DFT results

* Na$_2$CaH$_2$Cl$_2$ [P4/mmm, No. 123]: PBE+D3(BJ) hole effective mass m$_h$* harmonically averaged over directions 1.103 m0
* BiAs$_3$Se$_3$Te$_3$, ultrathin sheet, at the lattice parameters of BiSb$_3$Se$_3$Te$_3$: rSCAN (remark: doubtful) hole effective mass m$_h$* harmonically averaged over directions 0.537 m0
* Mn$_2$P$_2$O$_7$ [P2$_1$/c, No. 14], under biaxial strain of -0.8% in the (001) plane: LDA (remark: not the ground state) hole effective mass m$_h$* harmonically averaged over directions 1.667 m0, maximum spin magnetic moment on a single atom 4.458 Bohr magnetons, elastic strain energy 0.864 meV/atom, average in-plane normal stress (+ tensile, − compressive) -1.369 GPa
* Ba$_4$InNbO$_8$ [C2/m, No. 12], under 6 GPa pressure: PBE (remark: doubtful) hole effective mass m$_h$* harmonically averaged over directions 1.665 m0